Calculated properties

The Cu(Zn)-Sn(Zn) complex in zinc oxide (charge +2, spin 1/2, about C1 symmetry, nucleus: Zn with 4 O at 1.93 to 2.06 Å, 3.32 Å from the atom with the most spin) was studied in DD-PBE0 on HSE06 geometries (remark: the isotropic part lacks core polarization), where its ⁶⁷Zn isotropic hyperfine interaction A_iso equals -1.75 MHz and its b(⁶⁷Zn) (hyperfine convention A∥ = a + 2b) equals 0.33 MHz. A Zn atom (bonded to 3 O and 1 H; to 4 O without the defect; 1.69 Å from the defect) at an O vacancy holding one H (charge +1; as H on metal; the missing O was bonded to 4 Zn; nearest metals Zn at 1.9 Å, Zn at 2.0 Å, Zn at 2.2 Å, Zn at 2.3 Å and Zn at 2.7 Å) in a-InZnO (In:Zn = 1:5) was studied in r2SCAN (remark: not checked against measurements; a learned potential made the glass; without the cell's charged background, about 0.2 eV higher per unit of positive charge; with the core hole its sign may differ), where its initial-state ΔBE(Zn 1s) vs. the Zn mean in the defect-free film equals 0.59 eV and its initial-state ΔBE(Zn 1s) vs. the same atom without the defect equals 0.76 eV. Within r2SCAN+rVV10//rev-vdW-DF2, the Ni(CO)4/NiSi(111) adsorption system (Ni/Si-terminated, 3.5 CH3/nm² preadsorbed) (simulation cell of 1.16 nm² in the surface plane) (remark: the same calculation in rev-vdW-DF2 missed its lab check on clean surfaces; an adsorbed state may be short-lived; it binds differently on the clean surface) is found to have an E_ads − E_ads(clean surface), positive if weaker of 1.04 eV. Within rev-vdW-DF2, the reaction Ru(acac)3* + O* → Ru(acac)2* + CH3C(O)2CHC(CH3)O* on Ru(10-15) precovered with 5.9 O per nm² (1.69 nm² cell, acac: acetylacetonate) (remark: this method missed its lab check on clean surfaces' barriers; the layer rearranges into a higher form than its reference, and a lower one may exist; the search may have missed a lower arrangement of the layer; the barrier may be too low, as DFT didn't follow the whole path; DFT didn't follow the whole path) is found to have an energy barrier measured from the isolated adsorbed reactants of 1.82 eV. Within r2SCAN ΔSCF on HSE06 geometries, a Zr atom (bonded to 6 O at 2.06 to 2.26 Å; 2.4 Å from the defect's centre; 4.7 Å into the amorphous ZrO2 from the interface) at an O vacancy (charge +2; 5.7 Å into the amorphous ZrO2 from the interface) in a stack of amorphous ZrO2 on an amorphous Al2O3 substrate (remark: atoms' shifts narrowly missed their lab check; one small model of the interface; includes a wider rearrangement of the stack) is found to have a Zr 3d core-level shift relative to the same atom in the defect-free structure of 0.47 eV. Within LAK on r2SCAN geometries, a Ga atom (bonded to 4 O; 3.29 Å from the defect) at interstitial H (charge -1; as a hydroxyl; nearest metals Ga at 2.4 Å, Ga at 2.5 Å, Ga at 2.8 Å, Ga at 3.0 Å and Ga at 3.2 Å) in a-GaZnO (Ga:Zn = 5:1) (remark: such values missed their lab check; a learned potential made the glass; metals trap two of the electrons; includes a lasting rearrangement of the glass) is found to have a C_Q (e²qQ/h) of ⁷¹Ga of 21.2 MHz. A Hf atom (bonded to 3 N and 5 C, and to O of the surface) of intact adsorbed HfCp(NMe2)3 on bare (111) surface of cubic bixbyite In2O3 (surface concentration Γ = 0.56 nm⁻²) was studied in PBEsol ΔSCF on r2SCAN+rVV10 geometries (remark: its lab check passed, but had no case like this; its calibration, in a metal, may not carry over; at best metastable, as a reacted form is lower; less sure for a transition metal in a compound), where its Hf 4f7/2 binding energy (referenced to the vacuum level of the adsorbate-free surface, calibrated to one measured line) equals 21.27 eV. Sn on N's site in Ta5N6 (P63/mcm) was studied in optB86b-vdW on r2SCAN geometries (remark: not checked against measurements), where its heat of solution of tin (references: bulk Sn, N2) equals 6.75 eV. Within HSE06-D3(BJ)//r2SCAN+rVV10 with a CCSD(T) cluster correction, the etch step (*Si)(*SiH)2Si• + SF4(g) → (*Si)(*SiH)2SiF + SF3(g) (the dangling bond taking F from SF4) on H-Si(110) surface with each top Si atom singly terminated (periodic slab with a lateral area of 1.25 nm²) (remark: not checked against measurements; its electronic state is in doubt) is found to have a reaction energy ΔE_r (free reactants to adsorbed products, desorption excluded) of -1.87 eV. A random distribution of Nb on the Ta sublattice of tantalum (Im-3m) (mean over directions with stationary atoms, 25.0 defects for every 100 sites of the host lattice) was studied in LDA + Kubo-Greenwood on PBEsol geometries (remark: spin-orbit coupling, which is left out, would probably raise it), where its residual electrical resistivity equals 2.3 uOhm cm and its residual electrical resistivity normalized by defect concentration equals 0.092 μΩ cm per % of sites. Within r2SCAN-D4/SMD//B3LYP-D4, the aqueous cleavage of the Si-N bond of Si(NH2)3-N(SiH3)2 (a cluster model of silicon nitride) by NH2O⁻ (3 further explicit waters, etchant at 1 mol/L, associative path) (remark: this method missed its lab check; the change with temperature is unreliable; ωB97M-V's Si-N barriers are far below those from measured etch rates) is found to have a log10 of the Eyring rate constant per bond (s⁻¹) at 80 °C and 1 M etchant of 3.2. Ce-doped MgZnO2 (Pmc2₁), 12.5% Ce_Mg, 2.6×10²¹ cm⁻³ (ordered alloy supercell, periodic charge-neutral doping, pristine r2SCAN lattice constants, SOC not included) was studied in TASK on r2SCAN geometries (remark: not checked against measurements), where its mean energy of the lowest majority-spin Ce f level in the conduction band (above the valence band edge) equals 4.73 eV, its bottom of the lowest majority-spin Ce f level in the conduction band (above the valence band edge) equals 4.56 eV, its top of the lowest majority-spin Ce f level in the conduction band (above the valence band edge) equals 5.19 eV, its filling of the lowest majority-spin Ce f level in the conduction band equals 80 % and its share on Ce of the lowest majority-spin Ce f level in the conduction band equals 86 %. S-substituted polar orthorhombic HfO2 (Pca2_1) with S on 1.56% of the anion sites (no applied stress or strain, modeled with a Hf32O63S cell) was studied in HSE06 (remark: not checked against measurements), where its a lattice parameter equals 5.262 Å, its unit-cell edge b equals 5.054 Å and its unit-cell edge c equals 5.070 Å. the conversion of adsorbed CHCHCHCC and adsorbed oxygen into adsorbed CCHCHCC and adsorbed OH on Ir(100) was studied in rev-vdW-DF2 (remark: this method missed its lab check; a lower minimum lies just before the saddle), where its energy barrier measured from the isolated adsorbed reactants equals 0.51 eV. An In atom (with a share of the trapped electrons; neighbours O at 2.12, 2.20, 2.28 and 2.36 Å; nearest metal In at 3.16 Å; 1.87 Å from the defect) at an O vacancy holding one H (charge -1; as H on metal; the missing O was bonded to 4 In; nearest metals In at 1.9 Å, In at 1.9 Å, In at 2.2 Å, In at 2.7 Å and In at 3.9 Å) in amorphous 4:1:1 indium-gallium-zinc oxide was studied in LAK ΔSCF on r2SCAN geometries (remark: not checked against measurements; a learned potential made the glass; it may ionize in a larger cell; metals trap two of the electrons, and in HSE06 such forms are almost never as stable as charge +1; without the cell's charged background, about 0.2 eV higher per unit of positive charge), where its XPS chemical shift ΔE_b of the In 3d level relative to its mean in the defect-free film equals -0.56 eV. One impact of a neutral 25 eV Ar atom on bare a-Al2O3 (normal impact, in-plane distance from the aim point 0.79 Å for O (depth 0.6 Å) and 0.88 Å for Al (depth 1.2 Å), sample at 0 K, depths referenced to the topmost host atom, negative outward) was studied in r2SCAN molecular dynamics (remark: one trajectory, not a mean; a learned potential made the glass), where its distance between the projectile and the closest atom at time 56.5 fs equals 2.75 Å, its distance between the projectile and the closest atom at time 78 fs equals 2.82 Å, its distance between the projectile and the closest atom at time 99.2 fs equals 3.14 Å, its distance between the projectile and the closest atom at time 122.4 fs equals 3.23 Å, its distance between the projectile and the closest atom at time 143.9 fs equals 3.32 Å and its distance between the projectile and the closest atom at time 167 fs equals 3.70 Å. the gas-phase dissociative electron attachment e⁻ + Zr(NMe2)3(O2CH) → Zr(NMe2)3 + O2CH⁻ was studied in B2GP-PLYP-D3(BJ)//ωB97X-D3(BJ) (remark: not checked against measurements), where its thermochemical threshold at 0 K equals 2.32 eV. A Zn atom (bonded to 4 O; 2.60 Å from the defect) at an O vacancy holding one H (charge -1; as H on metal; the missing O was bonded to 1 In, 1 Ga and 2 Zn; nearest metals Zn at 1.6 Å, Zn at 1.8 Å, Ga at 2.2 Å, In at 2.3 Å and Zn at 2.6 Å) in amorphous In-Ga-Zn oxide (In:Ga:Zn = 1:3:6) was studied in r2SCAN (remark: not checked against measurements; a learned potential made the glass; it may ionize in a larger cell; metals trap two of the electrons, and in HSE06 such forms are almost never as stable as charge +1; without the cell's charged background, about 0.2 eV higher per unit of positive charge; with the core hole its sign may differ), where its initial-state ΔBE(Zn 1s) vs. the Zn mean in the defect-free film equals 0.29 eV and its initial-state ΔBE(Zn 1s) vs. the same atom without the defect equals -0.03 eV. Within r2SCAN+rVV10//rev-vdW-DF2, the Mo3Si(110) surface reaction HCO* → CH* + O* (Si-terminated slab, 17.7 at./nm² of preadsorbed Si) (simulation cell of 1.35 nm² in the surface plane) (remark: the same calculation in rev-vdW-DF2 missed its lab check on clean surfaces' barriers; the surface itself rearranges; an adsorbed state may be short-lived; the search may have missed a lower arrangement of the layer) is found to have an activation energy of the reverse reaction from the separately adsorbed products of 2.53 eV. oxygen vacancy near the Si4O5N2/Si(001) interface (4.7 Å into the amorphous Si4O5N2 from interface 1, total charge 0, reaction: among the atoms of Si-Si + HF, a step that breaks F-H and forms Si-H and Si-F) was studied in HISS (remark: one path at one site in one model; the start is hardly a minimum; the reactants have a lower arrangement; the products have a lower arrangement; not checked against measurements), where its ΔE = E_final − E_initial equals -4.51 eV. The band of the C-H stretch of CH3 bonded to N (the highest in wavenumber of 3 such; 3 modes per cell) at the reacting site after the step Hf(NMe2)4 → Hf(NMe2)3* + NMe2* on p(2×2) asymmetric-dimer phase of bare Ge(100) (lateral cell size 1.3 nm²) was studied in rev-vdW-DF2 (remark: the product may have lower forms), where its average length of the stretching bonds equals 1.110 Å. Within HSE06, Mg on Hf's site near the interface of amorphous HfO2 on amorphous InGaZn4O7 (0.7 Å into the amorphous HfO2 from interface 1, at a site bonded to 5 O) (remark: one site in one model; a metastable level; involves a charge at which the stack's own anions bond to each other; this method missed its lab check) is found to have a 0/-1 CTL referenced to the VBM of amorphous HfO2 of 1.61 eV and a trap level (0/-1) below E_C of a-HfO2 of 3.95 eV. the gas-phase reaction Hf(CH3)2Cp2 + SiH(NH2)3 → HfH(CH3)2Cp + Si(NH2)3(cyclo[CHCHCHCHCH]) (second reactant: a molecular model of a hydride on nitride; surface modeled: silicon nitride) was studied in transition-state theory with Eckart tunneling on PW6B95-D3(BJ)//ωB97X-D3(BJ) (remark: not checked against measurements; another of the model's groups binds in the highest saddle, which may lie too low), where its base-10 logarithm of the limiting high-pressure rate constant k_∞ in cm³ molecule⁻¹ s⁻¹ at 100 °C equals -35.8, its base-10 logarithm of the limiting high-pressure rate constant k_∞ in cm³ molecule⁻¹ s⁻¹ at 200 °C equals -31.8, its base-10 logarithm of the limiting high-pressure rate constant k_∞ in cm³ molecule⁻¹ s⁻¹ at 300 °C equals -29.2 and its base-10 logarithm of the limiting high-pressure rate constant k_∞ in cm³ molecule⁻¹ s⁻¹ at 400 °C equals -27.3. Within r2SCAN, Co_Al at the coincidence-site-lattice interface between Al-terminated θ-CuAl2(001) and Ta-terminated WC-type TaN(0001) (solute occupying the most compressed Al site, one per 1.08 nm², surface cells matched 3:15, rotated by 15°, TaN strained 0.1% and -3.7%) (remark: not checked against measurements; an idealized interface, with no sites tried inside the TaN; it has split into two defects; the solute relaxes over 1 Å off that site) is found to have an energy change on moving the solute from a substitutional site in bulk CuAl2 to the segregation site of -0.85 eV.